DFT results

HSE06 ΔSCF on r²SCAN+rVV10 geometries run on am-Al2O3 with a surface F concentration of 7.2 at./nm², surface Al atom (bonded to 4 O; 2.9 Å below the surface's top heavy atom; one of 2 alike) (remark: its lab check passed, but had no case like this; one small patch, and a learned potential made the glass; the surface is metastable, as it has a lower form) finished: core-level Al 2p3/2 binding-energy shift (relative to the substrate's own line) = -0.68 eV